Within r2SCAN+U, Ba7Mn8V2O10F23 (space group Cmmm) is found to have a cell volume per atom of 14.6 Å³/atom.